{"formula": "the reaction AlH3(N(CH3)3)* → AlH2(N(CH3)3)* + H* on Al-terminated γ-TiAl(110) precovered with 6.6 I per nm²", "case": "1.37 nm² cell", "xc": "optB88-vdW//rev-vdW-DF2", "remark": "the same calculation in rev-vdW-DF2 missed its lab check on clean surfaces' barriers; the layer rearranges into a higher form than its reference, and a lower one may exist; it may split as it lands; the surface itself rearranges; may include a further rebuilding of the surface; no saddle was found on the path; the top lies below the separated reactants or products", "top of the proposed energy profile, referenced to the adsorbed reactant [eV]": -0.01}
{"formula": "Aurivillius-phase SrBi2Ta2O9", "sg": "Cmc21", "case": "Ir on Sr's site, with the pure elements as reservoirs", "xc": "rev-vdW-DF2 with HSE06 band edges", "remark": "not checked against measurements", "ΔH_f (E_F = E_VBM + E_g/2) [eV]": 8.57, "defect charge state q (E_F at midgap) [e]": 1}
{"formula": "hexagonal GaN", "case": "Ca–Cd defect pair (Ca_{Ga}–Cd_{Ga}), charge +1, spin 3/2, about C1 symmetry, nucleus: Ga with 4 N at 1.91 to 1.94 Å, 5.45 Å from the atom with the most spin", "xc": "r2SCAN on HSE06 geometries", "remark": "a state with opposed spins is lower; the ground state is unsure", "C_Q(⁶⁹Ga) [MHz]": 8.66, "spin density integrated over the atom's Voronoi cell [electrons]": -0.006}
{"formula": "reaction MoCp(CO)2(NO)* → MoCp(CO)2* + NO* on Mo(110) precovered with 9.1 CO per nm²", "case": "in-plane cell area 1.75 nm²", "xc": "r2SCAN+rVV10//rev-vdW-DF2", "remark": "the same calculation in rev-vdW-DF2 missed its lab check on clean surfaces' barriers; the barrier may be too high, as the path starts above the reactants' lowest state; the saddle has no imaginary mode on a rigid slab; a lower path, on which other bonds change too, may exist; any barrier to entering the layer is left out", "transition-state energy referenced to the vapour-phase reactant [eV]": -3.82}
{"formula": "Nb at the coincidence interface of Ru(0001) with Ti-terminated TiN(111)", "case": "one solute atom per 1.01 nm², matched at 16:13 surface cells, rotated by 13.9°, TiN strained by 0.3% and 0.3%", "xc": "DFT-PBEsol", "remark": "the same calculation in r2SCAN missed its lab check; an idealized interface, with no sites tried inside the TiN; the conductor would break within itself first", "change in Griffith work of interfacial separation per solute atom (Rice-Wang, negative if embrittling), solute on the ruthenium fracture surface [eV]": -0.41}
{"formula": "beta-Ga2O3", "sg": "C2/m", "case": "Re on Ga's site, on the Ga site with 6 O neighbours at a mean 2.00 Å, net spin 2 μB at charge +2 and 3 μB at charge +1", "xc": "HSE06 + one-dimensional multiphonon theory", "remark": "the carrier changes its orbital on the way; the host also self-traps holes; from an extrapolated curve; other routes probably dominate; the repulsion is overstated; such values missed their lab check badly, and real capture can be far faster", "hole trapping cross-section at room temperature, direct multiphonon mechanism, trap charge +1 before capture [cm²]": 5.2e-24, "hole trapping cross-section at 450 K, direct multiphonon mechanism, trap charge +1 before capture [cm²]": 4.7e-23, "hole trapping coefficient at room temperature via direct multiphonon emission, trap charge state +1 prior to capture [cm³/s]": 3.1e-17, "E_a(σ_p) near 300 K, q = +1 before capture [eV]": 0.14}
{"formula": "amorphous In-Zn oxide (In:Zn = 2:1)", "case": "defect-free, quenched sample 8", "xc": "LAK ΔSCF on r2SCAN geometries", "remark": "such values missed their lab check; a learned potential made the glass", "Δ(ΔBE) vs. crystalline In2O3 (mean O 1s BE minus mean In 3d BE) [eV]": -0.08, "Δ(ΔBE) vs. crystalline ZnO (mean O 1s BE minus mean Zn 2p BE) [eV]": -0.40}
{"formula": "m-ZrO2", "case": "La–vacancy defect pair (La_{Zr}–v_{O}), charge -2, spin 1/2, on the O site with 3 Zr at a mean 2.09 Å, about C1 symmetry, nucleus: Zr with 7 O at 2.06 to 2.26 Å, 3.55 Å from the atom with the most spin", "xc": "r2SCAN on HSE06 geometries", "remark": "hardly checked against measurements for such a metal; much of the isotropic part may be the PAW potential's error; the isotropic part is numerically unsure by about 3 MHz; the orbital term is left out, and may be large; the isotropic part lacks core polarization; in a test radical the isotropic part was over 25% off the all-electron value", "isotropic component of the ⁹¹Zr hyperfine tensor [MHz]": -5.97}